Calculated properties

Crystal  Case  Theory  Remark  Ru 3d5/2 BE (vs. E_F, one-point calibration to experiment) [eV]  Ru 3d5/2 core-level shift with respect to the substrate line [eV]  Initial-state Ru 3d5/2 chemical shift referenced to the substrate signal [eV]  Core-hole screening contribution to the Ru 3d5/2 BE shift relative to the substrate signal [eV]
Ru(0001), with a quarter layer of O in hcp hollows (2×2)  surface Ru atom (bonded to H and 9 Ru, and to Si of the adsorbate; 1.1 Å below the adsorbate-free surface's top heavy atom) beside reacted SiH3(NiPr2) (split into C6H14NSi (on O and Ru) and 3 × H (on Ru)), coverage 0.99 per nm²  r²SCAN ΔSCF on r²SCAN+rVV10 geometries  its lab check passed, but had no case like this; other products may be lower  279.87  -0.13  -0.26  0.13